First-principles data

Formula & System & Method & Remark & Result \\
\hline
alpha-quartz silica & F-on-O substitution paired with a F interstitial, charge 0, atom: F with 1 Si at 1.59 Å, part of the defect, the higher in binding energy of 2 such & PBEsol ΔSCF on r2SCAN geometries & such values missed their lab check, which had only other elements & F 1s XPS chemical shift vs. F on the O site (q = +1) -3.63 eV \\
clean m-HfO$_{2}$($\bar{1}$11) & F atom (bonded to Hf of the surface) of reacted ClF3 (split into ClF (on O) and 2 × F (on Hf)), θ = 0.76 nm⁻² & HSE06 ΔSCF on r2SCAN+rVV10 geometries & not checked against measurements; other products may be lower & F 1s core-level shift vs. the mean of the non-equivalent Cl-bonded F sites in gaseous ClF$_{3}$ -3.40 eV \\